Relaxed structures from a DFT study of an ordered monolayer of the phosphonic acid C7H9O3P (R-PO(OH)2 → RPO3H* + ½ H2, R = benzyl) on bare Ir(111)

They can include metastable forms, forms that only their symmetry keeps from distorting, and reference structures, such as a clean host or a free molecule. Many lattices were held, and may come from another functional. Learned potentials proposed many of the starting structures, and made any amorphous part.

A slab (14 C, 16 H, 24 Ir, 6 O and 2 P atoms), relaxed in rev-vdW-DF2 with the first 12 atoms held:
62
Lattice="-8.1328 0 0 0 -4.6954 0 0 0 36" pbc="T T F"
Ir -5.422 -3.13 1
Ir -2.711 -3.13 1
Ir 0 -3.13 1
Ir -6.777 -0.783 1
Ir -4.066 -0.783 1
Ir -1.355 -0.783 1
Ir -6.777 -3.913 3.213
Ir -4.066 -3.913 3.213
Ir -1.355 -3.913 3.213
Ir -5.422 -1.565 3.213
Ir -2.711 -1.565 3.213
Ir 0 -1.565 3.213
Ir -5.425 -4.686 5.415
Ir -6.784 -2.354 5.421
Ir -4.059 -2.364 5.433
Ir -2.702 -0.009 5.425
Ir -0.015 -0.002 5.445
Ir -1.357 -2.359 5.483
Ir -5.411 -3.135 7.632
Ir -6.749 -0.775 7.573
Ir -4.087 -0.787 7.57
Ir -1.352 -0.791 7.648
Ir -8.12 -3.138 7.66
Ir -2.726 -3.138 7.664
O -5.417 -2.958 9.72
O -2.787 -3.303 9.849
O -7.986 -3.218 9.816
O -1.329 -0.756 9.785
H -7.906 -0.79 10.21
P -6.723 -2.601 10.437
H -3.508 -1.791 10.448
P -2.386 -4.611 10.541
O -6.946 -1.023 10.477
O -3.635 -0.864 10.823
H -1.185 -3.193 11.958
C -1.619 -4.194 12.135
H -5.331 -3.459 12.074
C -6.407 -3.212 12.122
H -6.912 -4.185 12.162
H -0.768 -0.199 12.189
H -5.227 -0.872 12.972
H -3.539 -2.454 13.144
C -6.671 -2.429 13.378
C -2.326 -4.218 13.465
C -5.929 -1.287 13.701
C -3.214 -3.212 13.863
H -8.07 -3.875 14.143
H -1.195 -1.233 14.129
C -7.518 -2.965 14.356
C -1.893 -0.446 14.424
C -6.034 -0.717 14.97
H -5.441 -4.534 15.207
C -3.607 -3.11 15.198
H -4.279 -2.307 15.498
C -7.611 -2.409 15.632
C -2.274 -0.338 15.761
C -6.864 -1.276 15.944
C -3.123 -4.002 16.156
H -0.132 -2.879 16.373
H -1.895 -1.059 16.488
H -6.923 -0.822 16.938
H -3.419 -3.897 17.203

A slab (14 C, 16 H, 24 Ir, 6 O and 2 P atoms), relaxed in rev-vdW-DF2 with the first 12 atoms held:
62
Lattice="-8.1328 0 0 0 -4.6954 0 0 0 36" pbc="T T F"
Ir -5.422 -3.13 1
Ir -2.711 -3.13 1
Ir 0 -3.13 1
Ir -6.777 -0.783 1
Ir -4.066 -0.783 1
Ir -1.355 -0.783 1
Ir -6.777 -3.913 3.213
Ir -4.066 -3.913 3.213
Ir -1.355 -3.913 3.213
Ir -5.422 -1.565 3.213
Ir -2.711 -1.565 3.213
Ir 0 -1.565 3.213
Ir -6.772 -2.354 5.426
Ir -4.063 -2.364 5.434
Ir -1.366 -2.353 5.446
Ir -8.13 -0.018 5.435
Ir -5.432 -0.007 5.444
Ir -2.705 -0.007 5.431
Ir -8.124 -3.131 7.572
Ir -5.42 -3.127 7.625
Ir -4.059 -0.785 7.575
Ir -1.348 -0.777 7.642
Ir -2.706 -3.126 7.662
Ir -6.78 -0.78 7.669
O -5.379 -3.074 9.725
O -2.776 -3.258 9.845
O -1.323 -0.695 9.756
O -6.838 -0.955 9.892
H -4.665 -4.499 10.2
H -0.587 -2.159 10.279
P -5.652 -1.737 10.449
O -4.387 -0.763 10.407
P -1.646 -4.065 10.479
O -0.37 -3.106 10.573
H -6.731 -3.016 12.014
H -2.843 -0.65 12.03
C -5.824 -2.397 12.126
C -1.949 -0.015 12.142
H -4.984 -3.114 12.187
H -1.108 -0.729 12.224
H -7.277 -0.093 12.773
H -0.537 -2.427 12.961
C -1.999 -3.938 13.434
C -5.888 -1.619 13.409
C -6.711 -0.508 13.612
C -1.192 -2.836 13.731
H -3.39 -0.662 14.26
H -4.559 -3.011 14.365
C -2.762 -4.492 14.472
C -5.2 -2.143 14.511
C -6.83 -4.639 14.884
H -7.472 -3.774 15.032
C -1.162 -2.3 15.02
H -0.522 -1.445 15.23
C -2.704 -3.987 15.771
C -5.341 -1.602 15.788
C -1.904 -2.881 16.049
C -6.159 -0.492 15.978
H -3.295 -4.463 16.558
H -4.802 -2.054 16.625
H -6.278 -0.045 16.969
H -1.853 -2.467 17.06

A slab (14 C, 16 H, 24 Ir, 6 O and 2 P atoms), relaxed in rev-vdW-DF2 with the first 12 atoms held:
62
Lattice="-8.1328 0 0 0 -4.6954 0 0 0 36" pbc="T T F"
Ir -5.422 -3.13 1
Ir -2.711 -3.13 1
Ir 0 -3.13 1
Ir -6.777 -0.783 1
Ir -4.066 -0.783 1
Ir -1.355 -0.783 1
Ir -6.777 -3.913 3.213
Ir -4.066 -3.913 3.213
Ir -1.355 -3.913 3.213
Ir -5.422 -1.565 3.213
Ir -2.711 -1.565 3.213
Ir 0 -1.565 3.213
Ir -6.769 -2.351 5.44
Ir -4.075 -2.355 5.434
Ir -1.353 -2.35 5.418
Ir -8.126 -0.02 5.438
Ir -2.712 -0.021 5.442
Ir -5.423 -0.009 5.461
Ir -5.42 -3.135 7.603
Ir -2.684 -3.13 7.584
Ir -0.025 -3.133 7.584
Ir -4.042 -0.786 7.649
Ir -6.799 -0.781 7.668
Ir -1.354 -0.778 7.67
O -5.418 -3.089 9.639
O -6.711 -0.881 9.839
O -4.148 -0.894 9.842
O -1.282 -0.774 9.863
P -5.447 -1.662 10.25
H -0.771 -2.203 10.316
H -3.567 -4.356 10.372
O -2.878 -3.647 10.739
O -0.436 -3.105 10.683
P -1.454 -4.288 10.826
H -4.724 -3.049 11.925
H -6.448 -2.754 11.95
C -5.467 -2.24 11.98
H -0.196 -0.801 12.362
C -1.194 -0.334 12.442
H -1.917 -1.168 12.482
H -6.613 -4.578 12.993
H -7.971 -2.703 13.161
C -5.316 -1.573 13.318
C -1.281 -4.211 13.707
C -6.044 -0.452 13.73
H -3.988 -3.139 13.99
C -0.48 -3.091 13.952
C -4.575 -2.267 14.288
H -2.713 -0.86 14.576
C -2.08 -4.688 14.752
C -6.068 -0.071 15.072
C -0.454 -2.493 15.212
H -6.654 -3.901 15.375
H -7.941 -1.632 15.383
C -4.614 -1.9 15.633
C -2.041 -4.11 16.02
C -5.37 -0.802 16.033
C -1.216 -3.013 16.259
H -4.05 -2.483 16.363
H -2.653 -4.535 16.82
H -5.42 -0.51 17.085
H -1.172 -2.552 17.249

A slab (14 C, 16 H, 24 Ir, 6 O and 2 P atoms), relaxed in rev-vdW-DF2 with the first 12 atoms held:
62
Lattice="-1.3555 7.0432 0 -5.4218 0 0 0 0 36" pbc="T T F"
Ir -5.422 1.565 1
Ir -2.711 1.565 1
Ir -4.066 3.913 1
Ir -1.355 3.913 1
Ir -5.422 6.261 1
Ir -2.711 6.261 1
Ir -4.066 0.782 3.213
Ir -1.355 0.782 3.213
Ir -5.422 3.13 3.213
Ir -2.711 3.13 3.213
Ir -4.066 5.478 3.213
Ir -1.355 5.478 3.213
Ir -4.069 2.347 5.423
Ir -1.35 2.347 5.407
Ir -5.406 4.702 5.446
Ir -2.712 4.704 5.439
Ir -4.073 7.032 5.442
Ir -0.002 0.002 5.463
Ir -5.438 1.587 7.633
Ir -2.702 1.579 7.57
Ir -1.363 3.892 7.574
Ir -2.726 6.262 7.638
Ir -4.054 3.902 7.656
Ir -5.428 6.251 7.661
O -5.559 1.754 9.745
O -2.728 6.382 9.727
O -3.925 3.753 9.846
O -5.536 6.254 9.851
H -3.361 0.532 10.338
H -2.512 4.02 10.281
P -4.423 2.44 10.5
P -1.482 5.896 10.478
O -1.569 4.321 10.596
O -3.163 1.479 10.658
H -4.952 0.501 12
H -1.242 0.105 12.11
H -5.267 3.917 12.094
C -1.585 6.706 12.114
C -5.036 2.846 12.16
H -0.591 2.351 12.251
H -2.449 3.664 12.599
H -4.666 5.533 13.045
C -4.165 2.587 13.357
C -2.88 3.127 13.447
C -1.282 6.117 13.469
C -5.443 5.622 13.812
H -3.178 6.766 14.265
H -5.684 1.515 14.428
C -4.68 1.923 14.474
C -2.213 6.311 14.5
C -2.158 3.026 14.63
H -1.177 3.485 14.69
C -5.143 5.274 15.132
H -4.172 4.838 15.366
C -3.956 1.811 15.661
C -2.683 2.371 15.745
C -1.903 6.017 15.826
C -6.077 5.483 16.147
H -4.398 1.292 16.515
H -2.643 6.208 16.607
H -2.102 2.311 16.67
H -5.831 5.225 17.181

A slab (14 C, 16 H, 28 Ir, 6 O and 2 P atoms), relaxed in rev-vdW-DF2 with the first 14 atoms held:
66
Lattice="-9.4882 -2.3477 0 0 -4.6954 0 0 0 36" pbc="T T F"
Ir -6.777 -5.478 1
Ir -4.066 -5.478 1
Ir -8.133 -3.13 1
Ir -5.422 -3.13 1
Ir -2.711 -3.13 1
Ir 0 -3.13 1
Ir -1.355 -0.783 1
Ir -8.133 -6.261 3.213
Ir -6.777 -3.913 3.213
Ir -4.066 -3.913 3.213
Ir -1.355 -3.913 3.213
Ir -5.422 -1.565 3.213
Ir -2.711 -1.565 3.213
Ir 0 -1.565 3.213
Ir -5.435 -4.697 5.405
Ir -2.704 -4.683 5.42
Ir -9.48 -2.345 5.445
Ir -4.061 -2.349 5.406
Ir -1.349 -2.347 5.432
Ir -8.142 -4.699 5.481
Ir -6.79 -2.341 5.452
Ir -4.068 -5.48 7.575
Ir -5.397 -3.126 7.58
Ir -2.746 -3.136 7.638
Ir -1.384 -0.783 7.587
Ir -6.737 -5.474 7.668
Ir -8.123 -3.132 7.663
Ir -0.011 -3.149 7.666
O -2.77 -3.061 9.739
O -0.167 -3.333 9.819
O -8.164 -3.246 9.839
O -6.576 -5.31 9.861
H -0.247 -0.882 10.232
P -1.439 -2.705 10.407
H -6.028 -2.05 10.405
O -1.23 -1.114 10.373
P -7.015 -3.995 10.539
O -5.783 -3.003 10.665
H -3.651 -1.421 11.25
H -8.397 -5.092 12.073
H -2.131 -4.205 12.055
C -1.689 -3.197 12.128
C -7.49 -4.484 12.214
C -3.491 -1.399 12.331
H -6.712 -5.197 12.533
H -4.785 -4.415 12.578
H -0.717 -3.338 12.627
C -2.568 -2.265 12.93
C -4.169 -5.148 13.097
C -7.697 -3.438 13.284
H -0.35 -1.317 13.266
H -5.611 -2.904 13.556
C -8.99 -3.194 13.759
C -6.631 -2.785 13.922
C -2.417 -2.21 14.324
C -3.992 -5.082 14.478
H -1.697 -2.872 14.808
C -9.218 -2.388 14.874
C -6.859 -1.965 15.03
H -4.511 -4.321 15.065
C -3.131 -1.294 15.096
H -0.75 -4.62 15.243
C -8.15 -6.465 15.521
H -6.013 -6.173 15.515
H -2.986 -1.269 16.18
H -8.318 -5.832 16.396

A slab (14 C, 16 H, 28 Ir, 6 O and 2 P atoms), relaxed in rev-vdW-DF2 with the first 14 atoms held:
66
Lattice="-9.4882 -2.3477 0 0 -4.6954 0 0 0 36" pbc="T T F"
Ir -6.777 -5.478 1
Ir -4.066 -5.478 1
Ir -8.133 -3.13 1
Ir -5.422 -3.13 1
Ir -2.711 -3.13 1
Ir 0 -3.13 1
Ir -1.355 -0.783 1
Ir -8.133 -6.261 3.213
Ir -6.777 -3.913 3.213
Ir -4.066 -3.913 3.213
Ir -1.355 -3.913 3.213
Ir -5.422 -1.565 3.213
Ir -2.711 -1.565 3.213
Ir 0 -1.565 3.213
Ir -5.427 -4.695 5.398
Ir -2.694 -4.693 5.438
Ir -6.789 -2.338 5.447
Ir -4.058 -2.349 5.402
Ir -1.354 -2.35 5.434
Ir -8.137 -4.694 5.459
Ir 0.001 -0.004 5.452
Ir -9.479 -5.481 7.617
Ir -4.083 -5.48 7.57
Ir -5.401 -3.121 7.577
Ir -2.757 -3.143 7.628
Ir -1.378 -0.79 7.646
Ir -6.741 -5.464 7.665
Ir -8.115 -3.121 7.654
O -2.805 -3.137 9.75
O -8.136 -3.147 9.797
O -6.573 -5.21 9.905
O -1.348 -1 9.914
O -0.216 -3.265 9.952
H -0.308 -4.265 10.073
P -1.579 -2.45 10.341
H -5.974 -1.92 10.379
P -6.981 -3.852 10.512
O -5.717 -2.887 10.578
H -3.614 -0.902 11.173
C -1.702 -2.701 12.121
H -8.336 -4.837 12.153
C -7.445 -4.196 12.227
H -2.064 -3.741 12.206
C -3.488 -0.893 12.26
H -4.766 -3.899 12.466
H -0.689 -2.709 12.55
H -6.648 -4.855 12.607
C -2.588 -1.758 12.889
C -4.177 -4.635 13.01
H -0.332 -0.836 13.061
C -7.674 -3.067 13.206
C -8.98 -2.738 13.587
H -5.593 -2.575 13.57
C -6.626 -2.417 13.877
C -2.453 -1.692 14.285
C -4.027 -4.566 14.394
C -9.237 -6.574 14.654
H -1.739 -2.348 14.784
C -6.88 -6.243 14.94
C -3.176 -5.465 15.037
H -0.784 -4.056 14.953
H -4.557 -3.806 14.971
C -8.186 -5.979 15.349
H -6.041 -5.767 15.45
H -3.047 -5.426 16.122
H -8.379 -5.309 16.191

A slab (14 C, 16 H, 28 Ir, 6 O and 2 P atoms), relaxed in rev-vdW-DF2 with the first 14 atoms held:
66
Lattice="-5.4218 -4.6954 0 1.3555 -7.0432 0 0 0 36" pbc="T T F"
Ir -4.066 -10.174 1
Ir -2.711 -7.826 1
Ir 0 -7.826 1
Ir -4.066 -5.478 1
Ir -1.355 -5.478 1
Ir -2.711 -3.13 1
Ir 0 -3.13 1
Ir -4.066 -8.608 3.213
Ir -1.355 -8.608 3.213
Ir -2.711 -6.261 3.213
Ir 0 -6.261 3.213
Ir -4.066 -3.913 3.213
Ir -1.355 -3.913 3.213
Ir 0 -1.565 3.213
Ir -2.712 -9.386 5.416
Ir -1.349 -7.05 5.446
Ir -2.706 -4.711 5.442
Ir -0.013 -4.705 5.422
Ir -1.35 -2.338 5.418
Ir 0.002 -0.018 5.442
Ir -4.052 -7.041 5.454
Ir -4.064 -10.16 7.584
Ir -2.734 -7.855 7.642
Ir -0.01 -3.152 7.593
Ir -2.703 -3.136 7.581
Ir 0.018 -7.857 7.66
Ir -4.071 -5.456 7.662
Ir -1.333 -5.458 7.669
O -2.651 -7.865 9.772
O -0.081 -7.891 9.789
O -4.132 -5.4 9.753
O -1.305 -5.664 9.854
H -3.156 -9.206 10.276
P -1.343 -7.159 10.282
H -1.903 -4.408 10.536
O -3.581 -10.084 10.636
P -4.021 -4.302 10.794
O -2.559 -3.709 10.903
H 0.057 -5.037 11.85
C -1.462 -7.38 12.09
H -0.094 -0.852 12.086
H -0.765 -8.218 12.285
H -2.465 -7.815 12.255
H -3.858 -6.066 12.289
C -4.504 -5.168 12.302
C -0.386 -5.173 12.836
C -1.218 -6.268 13.087
H -2.962 -3.017 13.175
C -4.438 -4.512 13.66
H 0.595 -3.434 13.65
C -0.077 -4.272 13.86
C -3.602 -3.432 13.955
C -1.778 -6.407 14.368
H -0.443 -1.221 14.479
H -2.462 -7.238 14.568
C -5.202 -5.072 14.696
C -0.595 -4.448 15.14
C -2.18 -9.963 15.253
C -1.463 -5.515 15.388
H -1.505 -9.131 15.47
H -0.336 -3.751 15.942
C -5.131 -4.566 15.992
C -2.941 -10.525 16.276
H -1.909 -5.643 16.378
H -0.32 -0.316 16.782
H -2.885 -10.125 17.291

A slab (14 C, 16 H, 32 Ir, 6 O and 2 P atoms), relaxed in rev-vdW-DF2 with the first 16 atoms held:
70
Lattice="-10.8437 0 0 0 -4.6954 0 0 0 36" pbc="T T F"
Ir -8.133 -3.13 1
Ir -5.422 -3.13 1
Ir -2.711 -3.13 1
Ir 0 -3.13 1
Ir -9.488 -0.783 1
Ir -6.777 -0.783 1
Ir -4.066 -0.783 1
Ir -1.355 -0.783 1
Ir -9.488 -3.913 3.213
Ir -6.777 -3.913 3.213
Ir -4.066 -3.913 3.213
Ir -1.355 -3.913 3.213
Ir -8.133 -1.565 3.213
Ir -5.422 -1.565 3.213
Ir -2.711 -1.565 3.213
Ir 0 -1.565 3.213
Ir -8.142 -4.694 5.412
Ir -6.778 -2.346 5.391
Ir -4.048 -2.343 5.447
Ir -5.409 0 5.409
Ir -2.709 0 5.437
Ir -0.003 -4.694 5.455
Ir -1.354 -2.351 5.459
Ir -9.502 -2.34 5.452
Ir -8.086 -3.121 7.585
Ir -5.457 -3.126 7.578
Ir -2.73 -3.133 7.648
Ir -9.448 -0.772 7.645
Ir -6.772 -0.789 7.579
Ir -4.113 -0.79 7.631
Ir -1.349 -0.788 7.614
Ir -10.829 -3.126 7.662
O -10.825 -3.234 9.823
O -4.231 -0.691 9.762
O -9.268 -0.623 9.82
O -2.727 -3.278 9.855
H -1.913 -1.883 10.161
O -1.692 -0.89 10.16
H -8.644 -2.036 10.268
P -3.021 -4.689 10.384
O -8.364 -3.001 10.443
P -9.64 -3.961 10.459
H -5.439 -3.364 10.939
H -6.847 -1.602 11.914
C -5.249 -3.038 11.967
H -0.05 -0.317 12.12
C -3.283 -4.666 12.169
C -9.99 -4.385 12.181
H -3.686 -0.975 12.395
C -6.057 -2.043 12.524
H -9.167 -0.361 12.487
H -2.296 -4.614 12.654
C -4.198 -3.592 12.713
H -1.349 -2.801 12.663
C -10.149 -3.28 13.19
C -0.524 -2.605 13.354
C -5.845 -1.604 13.832
H -8.134 -3.477 13.936
C -3.997 -3.149 14.03
C -9.093 -2.965 14.055
H -6.467 -0.81 14.253
C -0.696 -1.681 14.386
H -1.664 -1.188 14.515
H -3.181 -3.576 14.622
C -4.817 -2.168 14.591
C -9.253 -2.018 15.069
C -10.483 -1.382 15.248
H -4.639 -1.83 15.615
H -8.414 -1.788 15.731
H -10.615 -0.648 16.047

A slab (14 C, 16 H, 32 Ir, 6 O and 2 P atoms), relaxed in rev-vdW-DF2 with the first 16 atoms held:
70
Lattice="-6.7773 -2.3477 0 1.3555 -7.0432 0 0 0 36" pbc="T T F"
Ir -5.422 -7.826 1
Ir -2.711 -7.826 1
Ir -4.066 -5.478 1
Ir -1.355 -5.478 1
Ir -5.422 -3.13 1
Ir -2.711 -3.13 1
Ir 0 -3.13 1
Ir -1.355 -0.783 1
Ir -4.066 -8.608 3.213
Ir -5.422 -6.261 3.213
Ir -2.711 -6.261 3.213
Ir 0 -6.261 3.213
Ir -4.066 -3.913 3.213
Ir -1.355 -3.913 3.213
Ir -2.711 -1.565 3.213
Ir 0 -1.565 3.213
Ir -4.076 -7.034 5.419
Ir -1.35 -7.032 5.442
Ir 1.345 -7.039 5.428
Ir -5.416 -4.684 5.441
Ir -2.72 -4.691 5.428
Ir -0.01 -4.691 5.413
Ir -4.077 -2.345 5.413
Ir -1.365 -2.339 5.419
Ir -5.417 -7.812 7.613
Ir -2.71 -7.83 7.577
Ir -1.348 -5.476 7.636
Ir -5.415 -3.128 7.636
Ir -2.708 -3.116 7.614
Ir 0.001 -3.133 7.577
Ir -4.079 -5.5 7.653
Ir -1.368 -0.804 7.653
O -3.956 -5.612 9.813
O -1.243 -0.918 9.814
O -1.381 -5.271 9.894
O -5.446 -2.922 9.897
O -5.628 -7.972 10.072
H 0.162 -5.355 10.098
O -2.917 -3.276 10.063
H -3.904 -3.005 10.094
P -2.769 -4.851 10.396
P -0.057 -0.157 10.4
H -2.983 -7.516 11.211
H -0.265 -2.825 11.213
C -2.566 -7.462 12.223
C -2.834 -4.934 12.201
C 0.149 -2.77 12.226
C -0.124 -0.242 12.204
H 0.375 -4.893 12.393
H -3.7 -2.542 12.39
H 0.179 -7.067 12.468
H -3.887 -4.714 12.465
H -4.931 -8.798 12.578
H -2.219 -4.099 12.574
C -2.401 -6.221 12.848
C -6.467 -3.877 12.852
C 0.519 -3.938 12.892
C -3.553 -1.588 12.888
C -1.853 -6.178 14.14
C -5.92 -3.832 14.144
C -5.715 -6.239 14.176
C -3.007 -1.542 14.172
H -1.712 -5.209 14.629
H -5.781 -2.863 14.633
H -5.417 -7.162 14.682
H -2.711 -2.466 14.678
C -1.476 -7.35 14.798
C -5.542 -5.003 14.803
H -1.04 -7.296 15.799
H -5.106 -4.949 15.804

A slab (14 C, 16 H, 32 Ir, 6 O and 2 P atoms), relaxed in rev-vdW-DF2 with the first 16 atoms held:
70
Lattice="-8.1328 4.6954 0 -2.7109 -4.6954 0 0 0 36" pbc="T T F"
Ir -2.711 -3.13 1
Ir -6.777 -0.783 1
Ir -4.066 -0.783 1
Ir -1.355 -0.783 1
Ir -8.133 1.565 1
Ir -5.422 1.565 1
Ir -2.711 1.565 1
Ir -6.777 3.913 1
Ir -5.422 -1.565 3.213
Ir -2.711 -1.565 3.213
Ir -9.488 0.783 3.213
Ir -6.777 0.783 3.213
Ir -4.066 0.783 3.213
Ir -1.355 0.782 3.213
Ir -8.133 3.13 3.213
Ir -5.422 3.13 3.213
Ir -2.712 -4.689 5.425
Ir -4.053 -2.342 5.448
Ir -8.116 0.005 5.438
Ir -5.421 -0.006 5.44
Ir -2.716 -0.003 5.424
Ir -9.484 2.345 5.427
Ir -6.773 2.343 5.421
Ir -4.07 2.35 5.431
Ir -6.8 -0.806 7.647
Ir -1.356 -0.767 7.601
Ir -8.126 1.567 7.63
Ir -5.416 1.578 7.619
Ir -2.705 1.556 7.578
Ir -6.781 3.912 7.576
Ir -2.714 -3.143 7.655
Ir -4.054 -0.782 7.651
O -6.73 -0.896 9.802
O -4.126 -0.675 9.814
O -2.538 -3.167 9.893
O -8.095 1.727 9.902
O -5.583 1.391 10.013
O -1.435 -0.877 10.094
H -6.566 1.674 10.067
H -0.669 -0.254 10.228
P -5.475 -0.201 10.337
P -9.435 2.241 10.44
H -5.676 -2.839 11.131
H -9.381 -0.429 11.163
C -5.255 -2.794 12.142
C -5.483 -0.263 12.145
C -9.11 -0.377 12.223
C -9.465 2.155 12.244
H -2.376 -0.22 12.276
H -6.115 2.2 12.354
H -2.376 -2.307 12.531
H -6.513 0.001 12.453
H -4.819 0.547 12.488
H -8.834 2.979 12.62
C -5.071 -1.563 12.78
C -2.194 0.719 12.793
C -9.044 0.856 12.882
C -6.06 3.143 12.892
C -4.518 -1.543 14.07
C -1.641 0.742 14.074
C -8.599 0.883 14.214
C -5.632 3.174 14.219
H -4.364 -0.582 14.57
H -1.36 -0.19 14.573
C -4.155 -2.727 14.713
H -8.523 1.844 14.731
H -5.353 2.248 14.73
C -8.248 -0.293 14.878
H -3.715 -2.691 15.713
H -7.891 -0.247 15.91
